First-principles data

At the optB88-vdW level, Bi incorporated on the Zr sublattice (BiZr) in strontium zirconium oxide (No. 62) (1 in 8) (remark: doubtful) shows a net spin moment of the cell of 0.024 μB and a largest spin moment on one atom of 0.004 μB.
At the DD-RSH-CAM level, Bi incorporated on the Se sublattice (BiSe) in MgCd3Se2Te2 (No. 38) (1 in 8) shows a net spin moment of the cell of 1 μB and a largest spin moment on one atom of 0.323 μB.
At the DD-RSH-CAM level, P incorporated on the Te sublattice (PTe) (site 2 of 2) in InGa2TeSe2 (No. 156) (1 in 8) (remark: doubtful) shows a net spin moment of the cell of 1 μB.
At the DFT (LDA) level, a neutral N vacancy (site 3 of 4) in Sn3Ge2SiN8 (R3m) (56-atom cell) (remark: doubtful: the moment doesn't fit the electron count, so bands are partly filled on this k-mesh) shows a net spin moment of the cell of 0.500 μB and a largest spin moment on one atom of 0.315 μB.
According to r²SCAN+rVV10, a neutral O vacancy in Ba3SnO (Imma) (30-atom cell) (remark: doubtful: the moment doesn't fit the electron count, so bands are partly filled on this k-mesh) has a net spin moment of the cell of 1.025 μB and a largest spin moment on one atom of 0.029 μB.
According to TASK, a neutral Al-on-Ni antisite (next to 3 Al and 9 Ni) in NiAl (P-3m1) (54-atom cell) (remark: doubtful) has a net spin moment of the cell of 9.188 μB.
According to DFT (r2SCAN), Sn incorporated on the Nb sublattice (SnNb) in high-temperature tetragonal niobium oxide phosphate (1 in 4) has a net spin moment of the cell of 1 μB and a largest spin moment on one atom of 0.606 μB.
According to r²SCAN+rVV10, Re incorporated on the Mn sublattice (ReMn) (site 1 of 2) in ZnMnSiO5 (No. 2) (1 in 4) (remark: not the ground state) has a net spin moment of the cell of 12 μB and a largest spin moment on one atom of 3.284 μB.
According to DFT (r2SCAN), Hf incorporated on the Al sublattice (HfAl) (site 2 of 2) in strontium dialuminate (No. 15) (1 in 8) has a net spin moment of the cell of 1 μB and a largest spin moment on one atom of 0.112 μB.
At the DFT (r2SCAN) level, P incorporated on the O sublattice (PO) (4-fold site) in calcium metagermanate perovskite (No. 62) (1 in 24) shows a net spin moment of the cell of 1 μB and a largest spin moment on one atom of 0.421 μB.
At the TASK level, Mn incorporated on the Cu sublattice (MnCu) (site 2 of 2) in Y2Cu2Te (No. 187) (25% Mn) (remark: doubtful) shows a net spin moment of the cell of 3.373 μB.
According to DFT (r2SCAN), neutral interstitial Hf (Hf(i)) in RaHfS3 (No. 6) (30-atom cell) (remark: doubtful: the moment doesn't fit the electron count, so bands are partly filled on this k-mesh) has a net spin moment of the cell of 1.109 μB and a largest spin moment on one atom of 0.581 μB.
At the DFT (PBEsol) level, Ti incorporated on the Ca sublattice (TiCa) in sodalite-type tetracalcium trialuminate (1 in 8) (remark: doubtful: the moment doesn't fit the electron count, so bands are partly filled on this k-mesh) shows a net spin moment of the cell of 1.75 μB and a largest spin moment on one atom of 1.199 μB.
At the rMS-RPBEl level, neutral In on the As site (InAs) (site 1 of 5) in In4Al2As5Sb (No. 156) (36-atom cell) (remark: doubtful: the moment doesn't fit the electron count, so bands are partly filled on this k-mesh) shows a net spin moment of the cell of 1.111 μB and a largest spin moment on one atom of 0.155 μB.
At the DFT (PBEsol) level, Cu incorporated on the Hf sublattice (CuHf) in hafnon (hafnium orthosilicate) (1 in 8) (remark: doubtful: the moment doesn't fit the electron count, so bands are partly filled on this k-mesh) shows a net spin moment of the cell of 2.895 μB and a largest spin moment on one atom of 0.938 μB.
At the DFT (PBEsol) level, a neutral missing Na atom (VNa) in Na2AgCl3 (No. 139) (30-atom cell) (remark: doubtful) shows a net spin moment of the cell of 0.165 μB and a largest spin moment on one atom of 0.016 μB.
According to mTASK, Sr incorporated on the Rb sublattice (SrRb) in Rb2Ag2HfS4 (No. 21) (1 in 8) (remark: doubtful) has a net spin moment of the cell of 1 μB.
According to N12, Re incorporated on the Ge sublattice (ReGe) in LiNbO3-type zinc metagermanate (No. 161) (1 in 8) has a net spin moment of the cell of 3 μB.
According to SCAN0, Mg incorporated on the Tl sublattice (MgTl) in AgTl2CrCl6 (No. 12) (1 in 8) has a net spin moment of the cell of 13 μB and a largest spin moment on one atom of 3.721 μB.
According to hybrid DFT (HSE06), Zr incorporated on the U sublattice (ZrU) in UAgCu4 (No. 216) (1 in 4) (remark: not the ground state) has a net spin moment of the cell of 6.595 μB and a largest spin moment on one atom of 1.984 μB.
At the DFT (LDA) level, a neutral missing I atom (VI) in YHBrI (No. 187) (32-atom cell) shows a net spin moment of the cell of 1 μB and a largest spin moment on one atom of 0.096 μB.
At the DFT (PBEsol) level, a neutral missing Si atom (VSi) (site 1 of 3) in Ti4Pt4GeSi3 (No. 160) (36-atom cell) (remark: doubtful: the moment doesn't fit the electron count, so bands are partly filled on this k-mesh) shows a net spin moment of the cell of 0.926 μB and a largest spin moment on one atom of 0.094 μB.
At the r²SCAN-L level, As incorporated on the Bi sublattice (AsBi) in BiInMn2O6 (No. 146) (1 in 4) shows a net spin moment of the cell of 32 μB and a largest spin moment on one atom of 4.125 μB.
At the r²SCAN+D3(BJ) level, As incorporated on the Se sublattice (AsSe) (site 6 of 6) in Mg3Cd5Se8 (No. 6) (1 in 16) shows a net spin moment of the cell of 1 μB and a largest spin moment on one atom of 0.310 μB.
At the r²SCAN+D3(BJ) level, Sr incorporated on the K sublattice (SrK) in KLa2TaO6 (No. 146) (1 in 4) shows a net spin moment of the cell of 1 μB and a largest spin moment on one atom of 0.263 μB.
According to TASK, Cd substituting for Na in Na4BeAlSi4O12Cl (I-4) (1 in 8) has a net spin moment of the cell of 0.997 μB and a largest spin moment on one atom of 0.388 μB.
According to WC, Pt incorporated on the Ag sublattice (PtAg) in Ca2AgO6I (No. 146) (1 in 4) has a net spin moment of the cell of 1 μB and a largest spin moment on one atom of 0.574 μB.
According to DFT (r2SCAN), Cl substituting for O (next to 1 Cr) in CrIn2SbO8 (Cmmm) (1 in 16) has a net spin moment of the cell of 3 μB and a largest spin moment on one atom of 1.674 μB.
According to SOGGA, Ta incorporated on the Mo sublattice (TaMo) in wolframite-type magnesium molybdate (1 in 4) has a net spin moment of the cell of 0.999 μB and a largest spin moment on one atom of 0.140 μB.
According to DFT (PBEsol), neutral interstitial N (N(i)) in In3Ga2N5 (No. 8) (30-atom cell) (remark: doubtful: the moment doesn't fit the electron count, so bands are partly filled on this k-mesh) has a net spin moment of the cell of 1.121 μB and a largest spin moment on one atom of 0.332 μB.
According to DFT (PBEsol), La incorporated on the Sr sublattice (LaSr) (site 2 of 2) in Sr8AuAs5 (No. 82) (1 in 16) has a net spin moment of the cell of 1 μB.
According to TM, a neutral missing Na atom (VNa) in NaCaIrH6 (No. 216) (72-atom cell) has a net spin moment of the cell of 0.999 μB and a largest spin moment on one atom of 0.192 μB.